{"compound": "CsKMg₂As₂", "space_group": "P4mm", "method": "ωB97X", "calculated energy band gap [eV]": 5.39}
{"compound": "PtCu₅", "space_group": "P6̄2m", "method": "MS2", "calculated energy band gap [eV]": 0.00}
{"compound": "ZrMo₄", "space_group": "R3̄m", "method": "PET-OMat-S (machine-learned potential)", "volume [Å3/atom]": 16.8}
{"compound": "Ca₂AuCuP₂", "space_group": "P6̄m2", "method": "HSE06", "bulk modulus B0 [GPa]": 75}